DFT results

Q: What does HSEsol give for t-ZrO2 (+0.75% [001]/[110] shear strain)?
A: The calculated direct band gap is 5.754 eV.
In experiments on ZrO2 (tetragonal, P42/nmc), the smallest direct gap is 5.87 eV (film, nanostructure, 5 nm layers in Al2O3 nanolaminate, Al2O3 absorption subtracted, optical transmission and reflection).

Task: estimate the DFT (r2SCAN) result for GdCoPbSi2 (Aem2, no. 39) (at 7.5 GPa).
Answer: calculated band gap E_g 0.00 eV

Task: estimate the DFT (r2SCAN) result for Cd3HfRh8 (P3m1, no. 156).
Answer: length of lattice vector a 5.145 Å, lattice parameter c 8.406 Å, ρ_calc 11.54 g/cm³ and average distance from each atom to its closest neighbor 2.676 Å

Q: What does HSE06+D3 give for NO2 (P-1, no. 2) (at 1.5 GPa)?
A: The longest O bond length in the first coordination shell is 1.189 Å and the volume change is -10.54 %.

Task: estimate the DFT (r2SCAN) result for ZrSiO4 (R-3m, no. 166).
Answer: calculated band gap E_g 1.93 eV
Experiment gives ZrSiO4 (body-centred tetragonal, I41/amd) a band gap of 6.5 eV (approximate experimental value).

Task: estimate the DFT-PBEsol result for post-aragonite CaCO3 (Pmmn).
Answer: formation enthalpy -2.22 eV per atom
When CaCO3 (calcite, R-3c) is measured, the formation enthalpy is -1206.9 kJ/mol.

Q: What does HLE17 give for SrPb2SnTe4 (P4/mmm, no. 123) (+0.75% [110]/[001] shear strain)?
A: The calculated direct band gap is 1.393 eV.

Q: What does DFT (r2SCAN) give for Co5O8 (F-43m, no. 216)?
A: The mean atomic volume is 9.7 Å³/atom.

Q: What does GAM give for PbSn4Te5 (C2/m, no. 12) (remark: doubtful: the gap is so narrow that the bands may be inverted)?
A: The directionally averaged hole effective mass (harmonic mean) is 0.047 m_e.

Task: estimate the DFT (r2SCAN) result for Pb3HgS4 (P4/mmm, no. 123).
Answer: ρ_calc 7.762 g/cm³, average distance from each atom to its closest neighbor 2.812 Å, length of lattice vector a 4.183 Å, lattice parameter c 11.62 Å and average Hg-site bond length (6 nearest neighbors) 2.882 Å

Task: estimate the DFT-PBEsol result for AgInSe2 (P42/m, no. 84) (remark: doubtful: it relaxed to a cell whose proportions differ from the given one's by over 8%).
Answer: effective mass of electrons 0.40 m_e

Q: What does DFT (LDA) give for VO (P-62m, no. 189)?
A: The magnetic moment is 0.00 μ_B/atom.

Task: estimate the DFT-PBEsol result for GaAlAs2 (P-4m2) (remark: without LO-TO splitting).
Answer: highest-frequency Γ mode without LO–TO splitting 383 cm⁻¹

Q: What does PET-MAD-S 1.6+D3(BJ) (machine-learned potential) give for KrF3 (P21/c, no. 14) (at 1.5 GPa)?
A: The lowest Γ-point phonon frequency excluding acoustic modes (imaginary reported as negative) is 32.53 cm⁻¹.

Q: What does hybrid DFT (HSE06) give for BaSr3O8 (Fmmm, no. 69)?
A: The calculated band gap E_g is 4.19 eV.

Q: What does DFT (r2SCAN) give for Sc2ZnSb4 (P-4m2, no. 115) (+0.8% equibiaxial strain in (001)) (remark: doubtful)?
A: The ΔE vs. the undeformed cell is 1.264 meV per atom.